First-principles data

r2SCAN meta-GGA predicts that Mg2In2O5 (space group P63/mmc) has a computed E$_g$^dir of 2.229 eV.

PET-MAD-S 1.6 (machine-learned potential) predicts that Nb10Ga7 (space group P-31m) has an atomic volume of 16.9 Å³/atom.